Calculated properties

Crystal; Case; Theory; Remark; Y seg. energy vs. mid-slab position (favourable when negative) [eV per Y]
vacuum-separated HfO2 (001) slab containing 6 cation planes and constructed from the non-centrosymmetric orthorhombic structure (space group Pca2_1); P along c, 1×2 supercell, 2 × (OH⁻ on the P+ face, H⁺ on the P− face), 1 Y_Hf and 1 H_i per 52 Å² cell, dopants in the surface cation layer of the P− face; r2SCAN+rVV10; "this method missed its lab check; includes a rearrangement of a face with the dopants in the middle"; -1.628
vacuum-separated Hf0.5Zr0.5O2 (010) slab containing 6 cation planes and constructed from the non-centrosymmetric orthorhombic structure (space group Pca2_1); polar axis c, Hf and Zr in alternate planes, 2×1 cell, bare, doped with 2 Y for Hf and 1 O vacancy per 53 Å² cell, dopants in the second cation layer; LDA on r2SCAN+rVV10 geometries; "the same calculation in r2SCAN+rVV10 missed its lab check; includes a move of the O vacancy to the surface; includes a rearrangement of a face with the dopants in the middle"; 0.077
substrate-free ZrO2 film 6 cation layers thick, cut parallel to the (001) plane of the monoclinic P21/c crystal; 2×1 lateral cell (54 Å²), no adsorbates, 1 substitutional Y at Zr sites and 1 H_i, dopants in the subsurface cation layer; LDA on r2SCAN+rVV10 geometries; the same calculation in r2SCAN+rVV10 missed its lab check; -0.642